Calculated properties

crystal & symmetry & system & method & remark & calculated VBM–CBM gap [eV] \\
\hline
ZrMoWO$_{8}$ & #8 & at a pressure of 6 GPa & HSE12s & - & 4.63 \\
Be$_{2}$Zn$_{3}$SSe$_{4}$ & #160 & - & DFT-PBEsol & - & 1.98 \\
Ti3W5 & Im-3m & - & r2SCAN+D3(BJ)-ATM & - & 0.00 \\
In5P2Sb3 & Immm & - & DFT-PBEsol & - & 0.00 \\
Ba$_{2}$Cu$_{2}$PSbF$_{2}$ & #99 & same cell size and shape as Ba$_{2}$Cu$_{2}$AsSbF$_{2}$ & OFR2 & - & 0.00 \\
Cu$_{2}$HfSSe$_{2}$ & #12 & under uniaxial strain of -1.2% in the [010] direction & DFT-PBEsol & - & 0.45 \\
TlTaF$_{6}$ & #166 & - & DD-r2SCANH & - & 9.50 \\
CoMnO2F2 & Cmmm & - & DFT-HSE06 & not the ground state; doubtful & 0.77 \\